We ran HSE06+rVV10 on r2SCAN+rVV10 geometries on one Cu atom adsorbed on free-standing monolayer h-BN with a six-atom (one-ring) hole whose 6 rim atoms are each capped by one H (remark: not checked against measurements) and found that its energy barrier for passing through the monolayer from the landing site is 0.69 eV.
We ran RPBE on r2SCAN+rVV10 geometries on one manganese atom on free-standing monolayer 1H-WSe2 with one tungsten vacancy (remark: not checked against measurements; leaving the opening costs more; this method shows no barrier at that structure) and found that its top-to-bottom penetration barrier (Eb) from the as-landed adsorbed state is -0.13 eV and its through-layer migration barrier for an atom landing on the lower face, relative to its landing site is -0.12 eV.
We ran rev-vdW-DF2 on r2SCAN+rVV10 geometries on isolated Mo atom on substrate-free 1H-MoSe2 single layer with a through-thickness Se divacancy, one Se atom missing from each face at the same lateral site (remark: not checked against measurements; leaving the opening costs more) and found that its energy barrier for passing through the monolayer from the landing site is 1.64 eV.
When single Ir atom on freestanding 1H-MoS2 monolayer with two adjacent S vacancies in the top S layer is calculated with HSE06+rVV10 on r2SCAN+rVV10 geometries (remark: not checked against measurements; the highest hop lies on one face, not in the crossing), the top-to-bottom penetration barrier (Eb) from the as-landed adsorbed state is 3.48 eV and the through-layer migration barrier for an atom landing on the lower face, relative to its landing site is 1.29 eV.
We ran rev-vdW-DF2 on Ru adatom on a free-standing 1H-TaS2 monolayer containing a single top-layer S vacancy (remark: not checked against measurements; a trap on the path costs more to leave; from below, a trap on the path costs more to leave) and found that its top-to-bottom penetration barrier (Eb) from the as-landed adsorbed state is 1.96 eV and its through-layer migration barrier for an atom landing on the lower face, relative to its landing site is 1.49 eV.
When isolated Al atom on defective free-standing ML 1T-TiS2 (one V_S, upper S sublayer) is calculated with RPBE on r2SCAN+rVV10 geometries (remark: not checked against measurements), the top-to-bottom penetration barrier (Eb) from the as-landed adsorbed state is 1.35 eV and the through-layer migration barrier for an atom landing on the lower face, relative to its landing site is 1.55 eV.
When one Al atom on free-standing graphene with a hexavacancy (one ring removed) is calculated with r2SCAN+rVV10 (remark: not checked against measurements; the atom falls into the opening, which then holds it; leaving the opening costs more), the energy barrier for passing through the monolayer from the landing site is 0.00 eV.
When one V atom on free-standing pristine monolayer 1H-MoSe2 is calculated with rev-vdW-DF2 on r2SCAN+rVV10 geometries (remark: not checked against measurements; the top is a crossing of two electronic states; a trap on the path costs more to leave; assumes that the spin changes freely), the energy barrier for passing through the monolayer from the landing site is 0.91 eV.
When Sr adatom on a free-standing 1H-WS2 monolayer containing a single top-layer S vacancy is calculated with RPBE on r2SCAN+rVV10 geometries (remark: not checked against measurements; assumes that the spin changes freely), the top-to-bottom penetration barrier (Eb) from the as-landed adsorbed state is 10.40 eV and the through-layer migration barrier for an atom landing on the lower face, relative to its landing site is 8.98 eV.
We ran RPBE on r2SCAN+rVV10 geometries on single In atom on freestanding monolayer 1H-MoS2 with one Mo and three adjacent S atoms removed from the upper face (remark: not checked against measurements; leaving the opening costs more) and found that its top-to-bottom penetration barrier (Eb) from the as-landed adsorbed state is 0.84 eV and its through-layer migration barrier for an atom landing on the lower face, relative to its landing site is 0.82 eV.
When one W atom on free-standing monolayer 1H-MoSe2 with O in place of one Se of the upper face is calculated with rev-vdW-DF2 on r2SCAN+rVV10 geometries (remark: not checked against measurements; the top is a crossing of two electronic states; a trap on the path costs more to leave; from below, a trap on the path costs more to leave; this method shows no barrier at that structure), the through-layer migration barrier for an atom landing on the lower face, relative to its landing site is -0.02 eV.
When Cu single atom on freestanding graphene with a one-hexagon pore whose 6 edge atoms are singly passivated by H is calculated with rev-vdW-DF2 on r2SCAN+rVV10 geometries (remark: not checked against measurements; the top is a crossing of two electronic states), the energy barrier for passing through the monolayer from the landing site is 1.02 eV.
We ran RPBE on r2SCAN+rVV10 geometries on an Pb adatom on suspended graphene containing a divacancy (DV) (remark: not checked against measurements; a trap on the path costs more to leave; the highest hop lies on one face, not in the crossing; leaving the opening costs more) and found that its energy barrier for passing through the monolayer from the landing site is 0.50 eV.
We ran r2SCAN+rVV10 on isolated Ru atom on substrate-free 1H-WS2 single layer with a through-thickness S divacancy, one S atom missing from each face at the same lateral site (remark: not checked against measurements; the saddle is unconfirmed) and found that its energy barrier for passing through the monolayer from the landing site is 3.44 eV.
We ran r2SCAN+rVV10 on one Au atom on free-standing monolayer h-BN with a single B vacancy, at 6% biaxial tension (remark: not checked against measurements; assumes that the spin changes freely; leaving the opening costs more) and found that its energy barrier for passing through the monolayer from the landing site is 0.43 eV.
When single Co atom on suspended h-BN monolayer with a tetravacancy centred on one N whose 6 edge atoms are substituted by O is calculated with RPBE on r2SCAN+rVV10 geometries (remark: not checked against measurements; assumes that the spin changes freely), the energy barrier for passing through the monolayer from the landing site is 0.76 eV.
We ran RPBE on r2SCAN+rVV10 geometries on isolated Ti atom on defective free-standing ML 1T-HfS2 (one V_S, upper S sublayer) (remark: not checked against measurements; may not be converged) and found that its top-to-bottom penetration barrier (Eb) from the as-landed adsorbed state is 1.88 eV and its through-layer migration barrier for an atom landing on the lower face, relative to its landing site is 2.45 eV.
When one Ni atom on suspended graphene containing a single C vacancy is calculated with HSE06+rVV10 on r2SCAN+rVV10 geometries (remark: not checked against measurements; leaving the opening costs more), the energy barrier for passing through the monolayer from the landing site is 2.18 eV.
When isolated Pt atom on defective free-standing ML 1T-PtS2 (one V_S, upper S sublayer) is calculated with RPBE on r2SCAN+rVV10 geometries (remark: not checked against measurements), the top-to-bottom penetration barrier (Eb) from the as-landed adsorbed state is 3.72 eV and the through-layer migration barrier for an atom landing on the lower face, relative to its landing site is 2.17 eV.
We ran RPBE on r2SCAN+rVV10 geometries on one Ca atom on free-standing graphene with a single C vacancy (remark: not checked against measurements) and found that its energy barrier for passing through the monolayer from the landing site is 5.90 eV.
When 1T-SnS2 monolayer, free-standing, with adjacent upper-face and lower-face S vacancies at minimum separation and one Mg atom is calculated with RPBE on r2SCAN+rVV10 geometries (remark: not checked against measurements; may not be converged; a trap on the path costs more to leave), the energy barrier for passing through the monolayer from the landing site is 1.04 eV.
We ran HSE06+rVV10 on r2SCAN+rVV10 geometries on one In adatom on free-standing graphene containing a V3 triple vacancy (remark: not checked against measurements; a trap on the path costs more to leave; leaving the opening costs more) and found that its energy barrier for passing through the monolayer from the landing site is 0.63 eV.
When Mo (single atom) / free-standing pristine 1L 1T-PtS2 is calculated with RPBE on r2SCAN+rVV10 geometries (remark: not checked against measurements; a trap on the path costs more to leave; this method shows no barrier at that structure), the energy barrier for passing through the monolayer from the landing site is -0.01 eV.
We ran HSE06+rVV10 on r2SCAN+rVV10 geometries on isolated indium atom on a free-standing hexagonal BN monolayer with a quadruple vacancy, formed by removing one B atom and the three atoms bonded to it (remark: not checked against measurements) and found that its energy barrier for passing through the monolayer from the landing site is 2.78 eV.